Simulation summary

4H-SiC, N–O complex (N_C–O_C), h and k C sites, moment 0 μB for q = +1 and 1 μB for q = 0, metastable structure for q = +1
functional: DD-r2SCAN
remark: one charge is never the lowest (negative U); such values missed their lab check
vertical photoionization energy (electron release from charge 0): 1.52 eV
vertical emission energy if radiative (hole capture at charge 0): 1.98 eV

theta-Al2O3 in C2/m, Mg on Al's site next to Si on Al's site, in its lowest form at each charge
functional: DD-r2SCAN
remark: not checked against measurements
transition level above valence band (+1/0): 1.31 eV
pressure coefficient of the transition level's height above the valence band (+1/0): -9 meV/GPa
pressure coefficient of the transition level's depth below the conduction band (+1/0): 54 meV/GPa

a-GeO2, one He atom, most stable site in a single supercell, center 2.9 Å from the nearest unperturbed host atom, shortest guest–host distance d(He–O) = 2.93 Å, static
functional: r2SCAN+rVV10
remark: a learned potential made the glass
Bader charge of He: -0.01 e
largest displacement of an atom of the glass: 0.07 Å
strain energy of the glass: 0.00 eV

Al4 cluster adsorbed on clean TaC(100), putative global minimum, unreacted with the surface
functional: PBEsol
remark: the same calculation in r2SCAN+rVV10 missed its lab check
binding energy per atom against isolated adatoms (positive if bound): 0.35 eV
energy to detach one atom as an isolated adatom: 0.56 eV
energy per atom relative to the bulk metal: 0.08 eV
binding energy per atom against free atoms (positive if bound): 3.73 eV
energy to split into adsorbed clusters of 2 and 2 atoms: 0.33 eV

a Si dangling bond (backed by three Si) near the interface of Al2O3 on Si(001), 0.5 Å into the Si from interface 2, the lower (001) face of Si against Al2O3, total charge 0, reaction: Si-H → bare Si + H on a nearby anion
functional: r²SCAN
remark: one path at one site in one model; only H's modes are counted; the same calculation in HSE06 missed its lab check
zero-point correction to the forward barrier (with hydrogen): -0.079 eV
zero-point correction to the forward barrier (with deuterium): -0.056 eV
zero-point correction to the reverse barrier (with hydrogen): -0.172 eV
zero-point correction to the reverse barrier (with deuterium): -0.122 eV
zero-point correction to the reaction energy (with hydrogen): 0.094 eV
zero-point correction to the reaction energy (with deuterium): 0.066 eV

gaseous SiF2, name: silicon difluoride
functional: binary-encounter-Bethe (BEB) theory on G0W0 levels//ωB97X-D3(BJ)
remark: not checked against measurements
electron energy at the peak of the ionization cross section: 95 eV

Si0.5Ge0.5(100) with each Si–Ge dimer capped by OH at Si and H at Ge, alternating sides along the row, etch step (*Ge)2(*GeH)Si(OH) + HF(g) → (*Ge)2SiF(OH) + *GeH2 (HF breaking the Si-Ge dimer bond), attack on the 2.46 Å bond of the Si with pre-reaction bonds to O (1.66 Å) and Ge (2.39, 2.39, 2.46 Å), in a cell of 1.22 nm²
functional: transition-state theory on HSE06-D3(BJ)//r2SCAN+rVV10 with a ωB97M-V cluster correction
remark: r2SCAN+rVV10 missed its lab check on barriers; one random arrangement of the alloy
log10 of the rate of crossing the barrier in s⁻¹ (from the gas at 1 Torr, per free site, 25 °C): -15.7
log10 of the rate of crossing the barrier in s⁻¹ (from the gas at 1 Torr, per free site, 250 °C): -7.7
log10 of the rate of crossing the barrier in s⁻¹ (from the gas at 1 Torr, per free site, 600 °C): -3.4
log10 of the rate constant of crossing the barrier in s⁻¹ (from the adsorbed state, 25 °C): -14.5
log10 of the rate constant of crossing the barrier in s⁻¹ (from the adsorbed state, 250 °C): -2.5
log10 of the rate constant of crossing the barrier in s⁻¹ (from the adsorbed state, 600 °C): 3.9

α-In2Se3-type monolayer of AlInSe3 (Se-Al-Se-In-Se from the bottom), relative to the fourfold-metal-below polar form, a polar AbBaC stacking on its own relaxed lattice
functional: LDA
remark: not checked against measurements
energy relative to the polar form: -2.44 meV per 5-atom cell

amorphous oxide of In and Zn in the atomic ratio 1:2, In atom (bonded to 4 O and 1 H; to 5 O without the defect; 1.86 Å from the defect) at an O vacancy holding two H (charge 0; as two H on metals; the missing O was bonded to 2 In and 1 Zn; nearest metals Zn at 1.8 Å, In at 1.9 Å, In at 2.4 Å, In at 3.1 Å and Zn at 3.6 Å)
functional: HSE06 on r2SCAN geometries
remark: such values missed their lab check, which had only other elements; a learned potential made the glass
quadrupole coupling C_Q of ¹¹⁵In: -100 MHz

amorphous La2Si2O7, reaction La-O + H2 → La-H + H-O of one molecule with one La-O bond, at one 2.64 Å bond picked as typical, with the attacked La bonded to 8 O, and the leaving O to 1 Si and 3 La at angles of 94°, 98° and 113° to the bond, with the molecule beside it, before it reacts
functional: r2SCAN+rVV10
remark: a learned potential made the glass
distance from the attacked La to the leaving O: 2.62 Å
distance from the attacked La to the molecule's attacking H: 2.72 Å
distance from the molecule's attacking H to the transferred H: 0.75 Å
distance from the leaving O to the transferred H: 2.84 Å

bare monoclinic ZrO2(001), O atom (in C5H7O2; bonded to C, and to Zr of the surface; accepting an H bond from O) of reacted acetylacetone (enol) (split into C5H7O2 (on Zr) and H (on O)), coverage 0.93 per nm²
functional: HSE06 ΔSCF on r2SCAN+rVV10 geometries
remark: its lab check passed, but had no case like this; the surface is metastable, as it has a lower form; other products may be lower
core-level O 1s binding energy (from the vacuum level of the adsorbate-free surface, calibrated to one measured line): 537.76 eV
core-level O 1s binding-energy shift (relative to the substrate's own line): 2.07 eV

c-Si, Au–C complex (Au_Si–C_Si), net magnetization 0 μB (q = +1), 1 μB (q = 0)
functional: r²SCAN
remark: from an extrapolated curve; such barriers missed their lab check, and real ones can be far lower
classical capture barrier from the configuration-coordinate curves (electron capture at charge +1): 2.12 eV
Marcus capture barrier (electron capture at charge +1): 1.50 eV
Marcus capture barrier (hole capture at charge 0): 0.01 eV